DFT results

## AgPd₅P (P4/mmm), platinum-on-silver substitution, site fraction 1/4
PBEsol results
substitutional energy: -0.05 eV

## Hf4CuGa (P4/mcc), (101) surface, 4.0 Å film
r2SCAN+SOC results
computed band gap Eg: 0.00 eV

## Ni₉Fe₂Cr (P4/mmm), neutral missing nickel atom (site 3 of 4), cell size N_atoms = 48
r2SCAN results
electronic DOS in a window of about ±0.4 eV centered on the Fermi energy: 0.722 states/eV per atom
DOS spin polarization near EF: -8.25 %
net μ_spin per cell: 57.98 Bohr magnetons
maximum local spin moment: 3.239 Bohr magnetons

## Sb₂AsS₂ (C2/m), gold-on-antimony substitution (3-fold site), site fraction 1/12
r2SCAN+D3(BJ) results
a-axis length: 10.61 Å
b: 4.021 Å
cell parameter along the c axis: 12.24 Å
⟨d⟩ from the doped site to its 3 NNs: 2.482 Å
relative change in volume per atom: -1.530 %

## PtN₂ (Pa3̄), germanium-on-nitrogen substitution, site fraction 1/16
HSE06 results
computed E_gap (HOMO-LUMO): 0.000 eV

## FeW₂B₂ (P4/mbm), aluminum-on-boron substitution, site fraction 1/12
TM results
electronic DOS in a window of about ±0.4 eV centered on the Fermi energy: 0.474 states/eV per atom
DOS spin polarization near EF: -18.39 %
net μ_spin per cell: 11.01 Bohr magnetons
maximum local spin moment: 1.745 Bohr magnetons

## Zn₄AgCa (F4̄3m), scandium-on-calcium substitution, site fraction 1/4
HSE06 results
remark: doubtful
substitutional energy: -0.19 eV

## Zr5FeSb3 (P63/mcm), Pb substituting for Sb, 1 in 12
PBEsol results
substitutional energy: 1.03 eV